Compound  Space group  System  Method  E_vac − EF [eV]
YCI  C2/m  sheet, 1 layer  GGA-PBEsol  4.45
FeAsTe3  -  sheet  RPBE  4.59